When a surface W atom (bonded to 10 W, and to 2 F of the adsorbate; 0.1 Å above the adsorbate-free surface's top heavy atom; one of 2 alike) beside reacted SF4 (split into S (on W) and 4 × F (on W)) on pristine tungsten (110) substrate (surface coverage 0.88 nm⁻²) is calculated with RPBE ΔSCF on r2SCAN+rVV10 geometries (remark: its lab check passed, but had no case like this; other products may be lower), the EB(W 4f7/2) (EF = 0, calibrated to one experimental line) is 31.52 eV and the binding energy offset of the tungsten 4f7/2 photoemission peak from the substrate's own peak is 0.12 eV.